DFT results

With PBEsol on r2SCAN+rVV10 geometries, we obtain for a substrate-free ZrO₂ film with a thickness of 6 cation layers, cut parallel to the (111) plane of the polar Pca21 crystal (polar axis c, with 1 × (OH⁻ added on the positive face and H⁺ added on the negative face), doped with 1 Ge for Zr per 46 Å² cell, dopants in the outermost cation layer at the polarization's negative face) (remark: not checked against measurements; includes a lasting rearrangement of the host) an energy to incorporate germanium from rutile-structured GeO₂ while expelling monoclinic ZrO₂ of 0.520 eV per Ge.
With r2SCAN on r2SCAN+rVV10 geometries, we obtain for an unsupported (101) nanosheet comprising 6 cationic layers of t-Hf₀.₅Zr₀.₅O₂ (P42/nmc) (indexed on a 3.6 × 3.6 × 5.2 Å cell, Hf and Zr in alternate planes, with 2 H2O taken up on each face, doped with 1 Ge for Hf per 45 Å² cell, dopants in the second cation layer at the face with the higher vacuum level before doping) (remark: not checked against measurements) an energy to incorporate germanium from rutile-structured GeO₂ while expelling monoclinic HfO₂ of -0.046 eV per Ge.
With r2SCAN+rVV10, we obtain for the 6-cation-layer unsupported (101) slab of anatase TiO₂ (space group I41/amd) (2×1 cell, bare, doped with 1 Ge for Ti per 39 Å² cell, dopants in the second cation layer) (remark: not checked against measurements) a solution energy (taking up rutile GeO2 and giving off rutile TiO2) of 0.346 eV per Ge and a doping-induced change in the vacuum level difference (dopant-side surface minus opposite surface) of -0.02 eV.